Simulation summary

N2 adsorbed on Al/Cu-terminated η2-CuAl (001) (b < c < a axis convention) / detailed balance with unit sticking on r2SCAN+rVV10//rev-vdW-DF2 (remark: the same calculation in rev-vdW-DF2 missed its lab check on binding energies) / log10 of the desorption rate constant in s⁻¹ at 200 °C 12.8 / log10 of the desorption rate constant in s⁻¹ at 300 °C 13.1 / log10 of the desorption rate constant in s⁻¹ at 400 °C 13.2
Hacac adsorbed on Al-terminated Ni2Al3(10-11), Hacac: acetylacetone (enol) / detailed balance with unit sticking on RPBE//rev-vdW-DF2 (remark: the same calculation in rev-vdW-DF2 missed its lab check on binding energies) / log10 of the desorption rate constant in s⁻¹ at 200 °C 4.3 / log10 of the desorption rate constant in s⁻¹ at 300 °C 6.9 / log10 of the desorption rate constant in s⁻¹ at 400 °C 8.8